First-principles data

- Hf-alloyed RP Sr$_4$Ti$_3$O$_{10}$ (1 Ti → Hf per 2 f.u.), C2/m structure at its equilibrium lattice parameters: r2SCAN+rVV10 (remark: not checked against measurements) largest O displacement magnitude u$_{max}$ from ideal positions 0.39 Å
- near-interfacial C_i defect in the SiO$_2$-on-4H-SiC(11$\bar{2}$0) structure, 0.9 Å into the 4H-SiC from interface 1, bonded to 1 C + 2 Si at charge +2, bonded to 1 C + 3 Si at charge -2: TASK (remark: one site in one model; one charge is only metastable; a lower state of another sort isn't counted; not converged with the cell's size; the same calculation in HSE06 missed its lab check) thermodynamic charge-state transition energy (-1/-2) measured from the valence band top of 4H-SiC 3.05 eV
- aqueous-phase rupture of the Hf–N linkage in Hf(OH)$_3$-NHHf(OH)$_3$, a molecular model of surface-oxidised hafnium nitride, by H$_2$O$_2$ whose O–O bond stays unbroken, 3 added explicit waters, c(etchant) = 1 mol/L, via initial addition of the new group to the metal: r2SCAN-D4/SMD//B3LYP-D4 (remark: this method missed its lab check; the metal has fewer neighbors than in many solids, so may react far more easily than its film; the metal may hold too few waters; ωB97M-V's barriers on metals are below measured ones; forms with a further bridge, which can be much lower, were left out) Gibbs energy of activation at 25 °C taken as the largest increase from the reactants or any preceding minimum 60.9 kJ/mol, log10 of the Eyring rate constant per bond (s⁻¹) at 25 °C and 1 M etchant 2.1
- rock salt Al0.67Sc0.33N with Mg on 4.17% of the cation sites and O on 4.17% of the anion sites, stress-free, one quasi-random Al30Sc16Mg2N46O2 cell: LDA (remark: not checked against measurements) lattice parameter a 4.185 Å